formula	space group	theory	volume per atom [A^3/atom]
NbTaC2	R-3m, No. 166	PET-OMat-S (machine-learned potential)	11.3